Simulation summary

Crystal	Symmetry	Case	Theory	Remark	Result
GeCrTe₃	-	two-dimensional (2D) nanosheet, biaxial in-plane strain ε = +3.6%	DFT-LDA	-	mh* (harmonic average over directions) 0.350 m₀; largest single-site spin moment (m_max) 2.885 Bohr magnetons
Pb2ZrHfO6	R3m	+1.6% uniaxial strain along [0001]	GLLB-SC	-	mh* (harmonic average over directions) 1.007 m₀
Sc3InAl2N6	Cm	+0.75% biaxial strain in the (001) plane	DFT (PBEsol)	doubtful	mh* (harmonic average over directions) 0.618 m₀
BaSrZr₂O₆	P4/mmm	-	DFT-LDA	doubtful	mh* (harmonic average over directions) 1.196 m₀
Hf₂ZrTiO₈	Cmm2	uniaxially strained by -3% along [100]	DFT (PBE)	-	mh* (harmonic average over directions) 2.003 m₀; axial stress under uniaxial loading (tensile positive) -11.49 GPa
Mg₂NF	P3̄m1	-	r2SCAN meta-GGA	doubtful	mh* (harmonic average over directions) 0.547 m₀
CdZnGa₄O₈	F4̄3m	-	DFT (PBEsol)	doubtful	mh* (harmonic average over directions) 2.063 m₀
SiGe	R-3m	+1.5% uniaxial strain along [0001]	r2SCAN meta-GGA	-	mh* (harmonic average over directions) 0.164 m₀
SnGeSi₂O₈	P1	uniaxially strained by -0.75% along [001]	GLLB-SC	doubtful	mh* (harmonic average over directions) 3.356 m₀
KScTi₂O₆	Amm2	-	DFT (PBE)	-	mh* (harmonic average over directions) 1.721 m₀
B₂NP	P6̄m2	at p = 2 GPa	DFT-LDA	-	mh* (harmonic average over directions) 0.096 m₀
Ca₂AsH	P6̄m2	at p = 6 GPa	optB88-vdW	-	mh* (harmonic average over directions) 1.039 m₀
germanium oxide (GeO₂)	C2/c	-	optB88-vdW	doubtful	mh* (harmonic average over directions) 5.019 m₀
Mg₂HfSnO₆	P4/mmm	-	WC	doubtful	mh* (harmonic average over directions) 1.651 m₀
ordered Ge₂.₅Si₀.₅N₄	F4̄3m	-	DFT-LDA	-	mh* (harmonic average over directions) 0.709 m₀
KLaSn2O6	P4/mmm	-	DFT (PBEsol)	doubtful	mh* (harmonic average over directions) 1.855 m₀